First-principles data

With PBEsol, we obtain for tetragonal Hf2PdAg3 [No. 99] a mean density of states in a window of roughly ±0.4 eV centred on E_F of 0.412 states/eV per atom.

With HSE06, we obtain for tetragonal La2Ni4GeP3 [No. 115] a mean density of states in a window of roughly ±0.4 eV centred on E_F of 0.379 states/eV per atom.

With r2SCAN, we obtain for a neutral In_Hf center in tetragonal HfIr2In [No. 139] (32-atom cell) a mean density of states in a window of roughly ±0.4 eV centred on E_F of 0.231 states/eV per atom.

With PBEsol, we obtain for a Pt_Pd center in cubic PdAl2 [No. 225] (6.25% Pt) (remark: doubtful) a mean density of states in a window of roughly ±0.4 eV centred on E_F of 0.346 states/eV per atom.

With HSE06, we obtain for orthorhombic Ca5Hg3 [No. 69] a mean density of states in a window of roughly ±0.4 eV centred on E_F of 0.670 states/eV per atom.

With r²SCAN+SOC, we obtain for Hf5TaC4N2 [P-3m1] a mean density of states in a window of roughly ±0.4 eV centred on E_F of 0.177 states/eV per atom.

Calculations on rhombohedral GdNiPd3In [No. 160] with r2SCAN yield a mean density of states in a window of roughly ±0.4 eV centred on E_F of 0.554 states/eV per atom, a degree of spin polarisation around E_F of 13.25 % and a largest local spin magnetic moment μ_spin of 6.830 μB.

Calculations on a neutral V_Ir center in rhombohedral Y2Ir3Zn [No. 166] (24-atom cell) with SCAN yield a mean density of states in a window of roughly ±0.4 eV centred on E_F of 0.660 states/eV per atom.

With HISS, we obtain for hexagonal ScNi6Ge4 [No. 187] a mean density of states in a window of roughly ±0.4 eV centred on E_F of 0.348 states/eV per atom.

With r²SCAN+rVV10, we obtain for NbSi4C5 [I-4m2] a mean density of states in a window of roughly ±0.4 eV centred on E_F of 0.287 states/eV per atom.

With r2SCAN, we obtain for trigonal Zr6RhSb2 [No. 157] a mean density of states in a window of roughly ±0.4 eV centred on E_F of 0.743 states/eV per atom.

Calculations on orthorhombic RuNiGe4 [No. 69] with r2SCAN yield a mean density of states in a window of roughly ±0.4 eV centred on E_F of 0.397 states/eV per atom.

With GAM, we obtain for Ag2GaAl6 [C2/m] a mean density of states in a window of roughly ±0.4 eV centred on E_F of 0.408 states/eV per atom.

With HSE12s, we obtain for a W_Nb center (next to 2 Au and 12 Nb) in tetragonal Nb3Au2 [No. 139] (16.7% W) a mean density of states in a window of roughly ±0.4 eV centred on E_F of 0.478 states/eV per atom.

Calculations on cubic Pd3In [No. 221] with HSE03 yield a mean density of states in a window of roughly ±0.4 eV centred on E_F of 0.575 states/eV per atom.

Calculations on a neutral Ag-on-Ca antisite in CaAg2 [Imma] (24-atom cell) with HSE06 yield a mean density of states in a window of roughly ±0.4 eV centred on E_F of 0.331 states/eV per atom.

With HSE12s, we obtain for a Sb_Sn center in cubic Pd3Sn2S2 [No. 199] (1 in 8) a mean density of states in a window of roughly ±0.4 eV centred on E_F of 0.273 states/eV per atom.

With HSE06, we obtain for a neutral Ru vacancy in RuIr6Ga [P4/mmm] (32-atom cell) a mean density of states in a window of roughly ±0.4 eV centred on E_F of 0.641 states/eV per atom.

Calculations on tetragonal LaCoC [No. 131] with r2SCAN yield a mean density of states in a window of roughly ±0.4 eV centred on E_F of 0.660 states/eV per atom.

Calculations on a Zn_Al center in cubic MoAl [No. 227] (1 in 16) with PBEsol yield a mean density of states in a window of roughly ±0.4 eV centred on E_F of 0.399 states/eV per atom.

With PBEsol, we obtain for hexagonal Mn5FeGe3 [No. 193] a mean density of states in a window of roughly ±0.4 eV centred on E_F of 0.822 states/eV per atom, a degree of spin polarisation around E_F of 2.07 % and a largest local spin magnetic moment μ_spin of 2.288 μB.

With PBEsol, we obtain for a neutral Al_Sb center (8-fold site) in tetragonal Nb2AlSb3 [No. 115] (24-atom cell) a mean density of states in a window of roughly ±0.4 eV centred on E_F of 0.356 states/eV per atom.

Calculations on a neutral Zr_Pd center in hexagonal ZrPdAg [No. 194] (36-atom cell) with PBEsol yield a mean density of states in a window of roughly ±0.4 eV centred on E_F of 0.722 states/eV per atom.

Calculations on trigonal HfMoN2 [No. 149] with HSE06 yield a mean density of states in a window of roughly ±0.4 eV centred on E_F of 0.244 states/eV per atom.